First-principles data

GGA-PBEsol predicts that Sc3ZrCo3Pd4Sn4 (R3m) has a magnetic moment of 0.00 μB per atom.
r²SCAN gives NaOH (Pbcm) a magnetic moment of 0.00 μB per atom.
HSEsol gives BaSbTe3 (P212121) a magnetic moment of 0.00 μB per atom.
r²SCAN predicts that YIn2N3 (Pnma) has a magnetic moment of 0.00 μB per atom.